At the r²SCAN level, the recoil ejection of H from the surface of H-terminated Ge(100)-(2×1) (one H per dimer atom) (kicked atom H, the highest in the slab, with 1 H-Ge bond to the surface, launched at 50° to the outward surface normal, azimuth random among open directions, cell area 1.28 nm², 0 K) (remark: Bader's method divides the host's own bonds unreliably) shows a mean Bader charge of the Ge bonded to it (before the kick) of 0.28 e.